formula, system, method, Si-O distance at the transition state (a bond that the reaction forms) [Å], O-H distance at the transition state (a bond that the reaction forms) [Å], Si-H distance at the transition state (a bond that the reaction forms) [Å], "O-H distance at the transition state (a bond that the reaction breaks, shorter of two) [Å]", "O-H distance at the transition state (a bond that the reaction breaks, longer of two) [Å]", scissile Si–Si bond length in the transition-state geometry [Å]
H-terminated Si(110) (one H per surface Si atom), "etch step (*Si)(*SiH)2Si(OH) + H2O(g) + H2O(g) → (*Si)(*SiH)Si(OH)2 + *SiH2 + H2O(g) (H2O breaking the Si-Si chain bond, with a second H2O as the proton's relay), 1.25 nm² cell", r2SCAN+rVV10, 1.73, 1.03, 1.88, 1.18, 1.55, 2.96